Computed values

HSE run on Cd5ZnTe6 in No. 157, (10-10) surface, 20.4 Å film finished: valence band maximum below the vacuum level = 5.72 eV
HSE run on HgZn5Te6 in No. 115 finished: calculated largest gap near EF = 1.653 eV, calculated electronic gap between occupied and empty levels = 1.653 eV
r2SCAN+D3(BJ) run on RbPtO6I in No. 149 finished: me* = 1.91 m_0
GGA-PBEsol run on Co2PtTe6 in No. 162, (11-20) surface, 13.4 Å film finished: WF = 4.90 eV
HSE run on Mg2InN in No. 166, (11-20) surface, 8.0 Å film (remark: doubtful: it includes the strain energy of another functional's geometry) finished: surface energy = 1.18 J m⁻²
LDA run on α-tungsten monocarbide, Mg_W, 6.25% Mg finished: density of states within about 0.4 eV of the Fermi energy = 0.311 states/eV per atom
HSE12s run on ordered In0.6Al0.4P in No. 12, Si_Al, 1 in 6 (remark: doubtful: the cells may differ in a second way, such as a distortion that only some of them made, so their differences needn't come from the stated change) finished: density of states within about 0.4 eV of the Fermi energy = 0.179 states/eV per atom
HSE run on Mn2Ga3 in P4/m, (100) surface, 9.0 Å film finished: WF = 4.31 eV
SevenNet-l3i5 (machine-learned potential) run on Hf5SnSb2 in No. 140, (101) surface, 7.5 Å film finished: surface energy = 1.00 J m⁻²
optPBE-vdW run on La3AuAg3 in No. 44, (100) surface, 9.3 Å film finished: WF = 3.39 eV
N12-SX run on K2CaBr4 in No. 12, (100) surface, 12.2 Å film finished: valence band maximum below the vacuum level = 6.83 eV
HSE run on Mg5In6Al in No. 71, (001) surface, 13.6 Å film finished: WF = 3.97 eV
GGA-PBEsol run on TaWGeSi3 in No. 99, neutral W_Ta, 24-atom cell finished: density of states within about 0.4 eV of the Fermi energy = 0.241 states/eV per atom
HSE run on minium (trilead tetraoxide), Rh_Pb (6-fold site), 1 in 12 finished: calculated electronic gap between occupied and empty levels = 1.212 eV, net μ_spin per cell = 1 μB, largest atomic spin magnetic moment = 0.661 μB
HISS run on TiMnO4 in No. 13, (001) surface, 7.3 Å film (remark: not the ground state) finished: electron affinity (EA) = 5.79 eV
GGA-PBEsol run on Zr3Se in No. 82 finished: atomic volume = 20.0 A^3/atom
HSE06+D3(BJ) run on Nb3VSe8 in No. 44 finished: magnetic moment per atom = 0.33 μB/atom
PET-OMat-S (machine-learned potential) run on 1T-zirconium(IV) telluride, Re_Zr, 1 in 9 (remark: doubtful: it includes the strain energy of another functional's geometry) finished: ΔE_sub = 3.78 eV
r²SCAN run on Ru4Pd4SbAs3 in No. 215 finished: incompressibility = 182 GPa
SOGGA11-X run on Cd2TaNbO7 in No. 8 (remark: doubtful: it includes the strain energy of another functional's geometry) finished: mixing energy relative to Cd2Nb2O7 and Cd2Ta2O7 in the C2/m structure = -0.135 meV atom⁻¹
r²SCAN run on Cs2Li2HfSe4 in No. 21, neutral O_i, 36-atom cell finished: calculated largest gap near EF = 2.699 eV, calculated electronic gap between occupied and empty levels = 2.699 eV
HSE12 run on NaLuO2 in No. 166 finished: calculated band-gap energy = 6.02 eV
GGA-PBEsol run on YPdGe2 in No. 11, (110) surface, 8.6 Å film finished: surface energy = 1.05 J m⁻²
HSE run on Pt2AgTe3 in P-3m1, neutral Te-on-Pt antisite (next to 2 Ag and 4 Te), 36-atom cell finished: density of states within about 0.4 eV of the Fermi energy = 0.191 states/eV per atom